Simulation summary

HSE predicts that Mn11CrSe12 [C2/m] has a largest atomic moment of 4.46 μB, a magnetisation of 0.02 T and a lead of parallel spins over the best other order of -112 meV per magnetic atom.
r²SCAN predicts that trigonal LiAlN [P-3m1] has a volume of 10.3 Å³/atom.
r²SCAN predicts that Ti3Ge [Cmcm] has a volume of 16.7 Å³/atom.
r²SCAN predicts that rhombohedral MgGe(SO4)3 [R3c] has a shear modulus of 35 GPa and a Young's modulus of 92 GPa.
r²SCAN gives a (1 0 2)-oriented monoclinic La2BC surface [P21/m] a work function of 2.73 eV.
r2SCAN+U gives NiC2O4 [P21/c] a bulk modulus of 69 GPa.
r²SCAN gives tetragonal CsBa2Nb3O10 [P4/mmm] an energy of formation of -3.05 eV/atom.
HSE gives monoclinic BaSi2O5 [P21/c] a calculated least direct gap of 6.59 eV.
r²SCAN predicts that the (0001) surface of Sc8CN3 [R-3m] (remark: on (0001), nearest to Sc) has a barrier to splitting gaseous H2 in r2SCAN of 0.19 eV and a transition-state energy for splitting H2 in r2SCAN of 0.19 eV.
r²SCAN predicts that orthorhombic Fe2TcTl [Cmcm] has a calculated band gap of 0.00 eV.
r2SCAN+rVV10 predicts that Mg2Hg8SeS9 [P1] has a net moment of 0.00 μB/atom.
r²SCAN predicts that PbBiHf4N3 [P3m1] has a volume of 17.1 Å³/atom.
GGA-PBEsol gives Sc6Hg2B10Bi [P3m1] a volume of 12.9 Å³/atom.
GGA-PBEsol predicts that Nb5O4 [I4/m] has a volume of 11.5 Å³/atom.
r²SCAN gives trigonal Ta8Au2C7 [P-3m1] an energy of formation of -0.60 eV/atom.
derived from HSE06, and from the study of self-trapping (r2SCAN, with the carrier's self-interaction removed), with any spin-orbit correction predicts that orthorhombic Rb3VO4 [Pnma] has a calculated band gap, with any spin-orbit shift, less the depth of the self-trapped electron's level of 3.60 eV.
r2SCAN+rVV10 predicts that tetragonal BaSr2PtBO2N [P4/nmm] has a calculated band gap of 0.00 eV.
vdW-DF-cx predicts that rhombohedral Bi26ThSe19S3 [R3] has a calculated band gap of 0.00 eV.
r²SCAN gives trigonal NiB144O23 [P3m1] an energy of formation of -0.71 eV/atom.
HSE gives LiBa4Ta3N8 [P21/c] a calculated least direct gap of 3.36 eV and a calculated band gap with spin-orbit coupling of 3.29 eV.
r²SCAN predicts that the (110) surface of Cu2SiTe3 [Cmc21] has a surface energy of 0.32 J/m2.
r²SCAN gives RbTbS2 [R-3m] an energy of formation of -2.16 eV/atom.
r²SCAN predicts that a (0 0 1)-oriented tetragonal Ni5AlP surface [P4/mmm] (no spin) has a work function of 5.08 eV.
r²SCAN predicts that a (0 2 1)-oriented orthorhombic HfNiH3 surface [Cmcm] (remark: on (021), nearest to Ni) has a barrier to splitting gaseous H2 in r2SCAN of 0.03 eV, a barrier to splitting adsorbed H2 in r2SCAN of 0.21 eV, a transition-state energy for splitting H2 in r2SCAN of -0.01 eV and an energy of H2's fragments side by side in r2SCAN of -0.07 eV.